* Hf transport along the (11-21)/[1-100] symmetric tilt grain boundary in hexagonal close-packed Ru: PBEsol (remark: the same calculation in r2SCAN missed its lab check) segregation energy, E_seg, with respect to the most stable bulk site in Ru (negative for attraction) -0.52 eV